First-principles data

- Pt7Si4 (space group Imm2), +1% biaxial strain in the (100) plane: DFT (PBEsol) electronic DOS in a window of about ±0.4 eV centered on the Fermi energy 0.324 states/eV per atom, strain energy per atom 0.989 meV/atom, average in-plane stress (tensile positive) 1.320 GPa
- Bi$_{8}$Se$_{3}$P (space group P3m1, trigonal): r2SCAN meta-GGA electronic DOS in a window of about ±0.4 eV centered on the Fermi energy 0.511 states/eV per atom
- SnSiSe$_{4}$ (space group P$\bar{3}$m1, trigonal): PBEsol+D3(BJ) (remark: doubtful) electronic DOS in a window of about ±0.4 eV centered on the Fermi energy 0.329 states/eV per atom
- HfTa$_{2}$Nb$_{2}$C$_{5}$ (space group P$\bar{1}$, triclinic), ordered variant in C2/m: DFT (PBEsol) electronic DOS in a window of about ±0.4 eV centered on the Fermi energy 0.316 states/eV per atom, configurational energy (Cm ordering taken as zero) 0.091 meV/atom
- W$_{3}$MoS$_{4}$Te$_{4}$ (space group Pm, monoclinic): PBE+D3(BJ) electronic DOS in a window of about ±0.4 eV centered on the Fermi energy 0.292 states/eV per atom
- HfNiSi$_{4}$ (space group P2/c, monoclinic): DFT (PBEsol) electronic DOS in a window of about ±0.4 eV centered on the Fermi energy 0.317 states/eV per atom
- Ni$_{9}$Al$_{3}$C (space group P4/mmm, tetragonal), keeping the Ni$_{9}$Ga$_{3}$C lattice: vdW-DF-cx electronic DOS in a window of about ±0.4 eV centered on the Fermi energy 0.652 states/eV per atom
- WNb$_{3}$S$_{8}$ (space group P$\bar{6}$m2, hexagonal), biaxially strained by +1% in the (0001) plane: r2SCAN meta-GGA (remark: doubtful) electronic DOS in a window of about ±0.4 eV centered on the Fermi energy 0.504 states/eV per atom
- Cu$_{2}$Sc$_{3}$GaO$_{8}$ (space group R$\bar{3}$m, rhombohedral), biaxially strained by -1.5% in the (11$\bar{2}$0) plane: DFT (PBE) (remark: doubtful) electronic DOS in a window of about ±0.4 eV centered on the Fermi energy 0.487 states/eV per atom, electron spin polarization in an energy window around E$_{F}$ -78.34 %
- HfReS$_{2}$Se$_{2}$ (space group P3m1, trigonal): PBE+D3(BJ) electronic DOS in a window of about ±0.4 eV centered on the Fermi energy 0.438 states/eV per atom
- Ta$_{3}$AlC$_{2}$ MAX phase: SCAN electronic DOS in a window of about ±0.4 eV centered on the Fermi energy 0.177 states/eV per atom
- W2MoReS8 (space group P3m1), +1.6% biaxial strain in the (11-20) plane, other dimensions held: GFN1-xTB (tight binding) (remark: doubtful: it relaxed to a cell whose proportions differ from the given one's by over 8%) electronic DOS in a window of about ±0.4 eV centered on the Fermi energy 0.206 states/eV per atom, strain energy per atom 3.386 meV/atom, average in-plane stress (tensile positive) 1.889 GPa